DFT results

Sc4Ge2Sb (space group I-42d) | DFT-r2SCAN | mean Bader basin volume (Sc): 12.3 Å³ | mean Bader basin volume (Ge): 31.6 Å³ | mean Bader basin volume (Sb): 36.1 Å³
InGa3O6 (space group Cm) | DFT-r2SCAN | mean Bader basin volume (In): 11.5 Å³ | mean Bader basin volume (Ga): 8.3 Å³ | mean Bader basin volume (O): 13.4 Å³